DFT results

| Crystal | Symmetry | Case | Theory | Remark | Change in relaxed cleavage energy per selenium atom (energy of segregation from the crystal to the cleaved surface, negative means embrittlement) [eV] | Relative change in relaxed work of separation with respect to the pure crystal [%] | Relaxed work of separation W$_{sep}$ (both surfaces combined) [J/m2] |
|---|---|---|---|---|---|---|---|
| tetragonal MoSi$_2$ | I4/mmm | brittle cleavage along a (001) sheet of Se solutes occupying Si lattice sites, C11b-type structure, Se coverage 2.44 nm⁻² (1 per 4 in-plane primitive cells), neutral supercell, cut across a 1.33 Å interplanar gap, both faces Si-terminated | r2SCAN+rVV10 on r2SCAN geometries | not checked against measurements | -2.91 | -20.7 | 4.34 |